BaPb3-type YAl₃, cell and coordinates from the r²SCAN meta-GGA / r2SCAN with spin–orbit coupling / specific Sharvin conductance, (0001) plane 0.404 ×10¹⁵ S/m² / specific Sharvin conductance, (101̄0) plane 0.377 ×10¹⁵ S/m² / specific Sharvin conductance, (112̄0) plane 0.383 ×10¹⁵ S/m² / specific Sharvin conductance, (101̄1) plane 0.385 ×10¹⁵ S/m²
YRhGa (space group Pnma), r2SCAN structure, axes b < a < c / r2SCAN meta-GGA / specific Sharvin conductance, (001) plane 0.236 ×10¹⁵ S/m² / specific Sharvin conductance, (100) plane 0.451 ×10¹⁵ S/m² / specific Sharvin conductance, (010) plane 0.622 ×10¹⁵ S/m² / specific Sharvin conductance, (110) plane 0.617 ×10¹⁵ S/m² / specific Sharvin conductance, (101) plane 0.375 ×10¹⁵ S/m² / specific Sharvin conductance, (011) plane 0.559 ×10¹⁵ S/m²
Al8Mo3 (space group C2/m) / TASK (remark: not checked against measurements; it has a gap in HSE06, so may be no metal) / specific Sharvin conductance, (001) plane 0.0159 ×10¹⁵ S/m² / specific Sharvin conductance, (100) plane 0.0163 ×10¹⁵ S/m² / specific Sharvin conductance, (010) plane 0.0111 ×10¹⁵ S/m² / specific Sharvin conductance, (110) plane 0.0120 ×10¹⁵ S/m² / specific Sharvin conductance, (101) plane 0.0166 ×10¹⁵ S/m² / specific Sharvin conductance, (011) plane 0.0119 ×10¹⁵ S/m²
Hf₂Al₃ (space group Fdd2), r2SCAN-relaxed structure, c < a < b / LAK / specific Sharvin conductance, (001) plane 0.495 ×10¹⁵ S/m² / specific Sharvin conductance, (100) plane 0.387 ×10¹⁵ S/m² / specific Sharvin conductance, (010) plane 0.342 ×10¹⁵ S/m² / specific Sharvin conductance, (110) plane 0.364 ×10¹⁵ S/m² / specific Sharvin conductance, (101) plane 0.463 ×10¹⁵ S/m² / specific Sharvin conductance, (011) plane 0.474 ×10¹⁵ S/m²
Pd₅Al₃ (space group Pbam), r2SCAN-relaxed structure, c < a < b / LAK / specific Sharvin conductance, (001) plane 0.471 ×10¹⁵ S/m² / specific Sharvin conductance, (100) plane 0.402 ×10¹⁵ S/m² / specific Sharvin conductance, (010) plane 0.424 ×10¹⁵ S/m² / specific Sharvin conductance, (110) plane 0.400 ×10¹⁵ S/m² / specific Sharvin conductance, (101) plane 0.439 ×10¹⁵ S/m² / specific Sharvin conductance, (011) plane 0.473 ×10¹⁵ S/m²
Ru2Si (space group Pnma) / RPBE (remark: not checked against measurements) / specific Sharvin conductance, (111) plane 0.624 ×10¹⁵ S/m² / direction-averaged specific Sharvin conductance 0.595 ×10¹⁵ S/m²
Zr2Ag (space group I4/mmm), r2SCAN structure / r2SCAN with spin–orbit coupling / specific Sharvin conductance, (001) plane 0.450 ×10¹⁵ S/m² / specific Sharvin conductance, (100) plane 0.439 ×10¹⁵ S/m² / specific Sharvin conductance, (110) plane 0.414 ×10¹⁵ S/m² / specific Sharvin conductance, (101) plane 0.435 ×10¹⁵ S/m² / specific Sharvin conductance, (111) plane 0.420 ×10¹⁵ S/m²
NbRh (space group Pmma) / DFT (PBEsol) (remark: not checked against measurements; the lattice has imaginary phonons at 295 K in one or more functionals) / specific Sharvin conductance, (001) plane 0.934 ×10¹⁵ S/m² / specific Sharvin conductance, (100) plane 0.736 ×10¹⁵ S/m² / specific Sharvin conductance, (010) plane 1.00 ×10¹⁵ S/m² / specific Sharvin conductance, (110) plane 1.01 ×10¹⁵ S/m² / specific Sharvin conductance, (101) plane 0.927 ×10¹⁵ S/m² / specific Sharvin conductance, (011) plane 1.07 ×10¹⁵ S/m²
hexagonal CuS, cell and coordinates from the r²SCAN meta-GGA / DFT (PBEsol) / specific Sharvin conductance, (0001) plane 0.143 ×10¹⁵ S/m² / specific Sharvin conductance, (101̄0) plane 0.419 ×10¹⁵ S/m² / specific Sharvin conductance, (112̄0) plane 0.423 ×10¹⁵ S/m² / specific Sharvin conductance, (101̄1) plane 0.412 ×10¹⁵ S/m²
AgSbTe2 (space group P4/mmm), r2SCAN structure / r2SCAN meta-GGA (remark: without dispersion, so weakly bound layers or chains may lie too far apart; the lattice has imaginary phonons at 295 K in one or more functionals) / specific Sharvin conductance, (001) plane 0.278 ×10¹⁵ S/m² / specific Sharvin conductance, (100) plane 0.419 ×10¹⁵ S/m² / specific Sharvin conductance, (110) plane 0.367 ×10¹⁵ S/m² / specific Sharvin conductance, (101) plane 0.411 ×10¹⁵ S/m² / specific Sharvin conductance, (111) plane 0.387 ×10¹⁵ S/m²
ε-Au₃In, a < b setting / RPBE (remark: not checked against measurements) / specific Sharvin conductance, (111) plane 0.784 ×10¹⁵ S/m² / direction-averaged specific Sharvin conductance 0.776 ×10¹⁵ S/m²
Li₂In (space group Cmcm), r2SCAN-relaxed structure, c < a < b / HSE06 hybrid DFT / specific Sharvin conductance, (001) plane 0.553 ×10¹⁵ S/m² / specific Sharvin conductance, (100) plane 0.458 ×10¹⁵ S/m² / specific Sharvin conductance, (010) plane 0.344 ×10¹⁵ S/m² / specific Sharvin conductance, (110) plane 0.450 ×10¹⁵ S/m² / specific Sharvin conductance, (101) plane 0.496 ×10¹⁵ S/m² / specific Sharvin conductance, (011) plane 0.541 ×10¹⁵ S/m²